First-principles data

Formula, Space group, Case, Method, Result
FeAl2B2, P4/mbm, -, optB86b-vdW, density of states within about 0.2 eV of the Fermi level 0.381 states/eV per atom; spin polarisation near the Fermi level 9.50 %; largest spin moment on one atom 0.112 μB
Sr2RhCoSi2, P-4m2, +3.6% biaxial strain parallel to (001), GGA-PBEsol, "density of states within about 0.2 eV of the Fermi level 0.736 states/eV per atom; mean in-plane stress, positive in tension 4.183 GPa"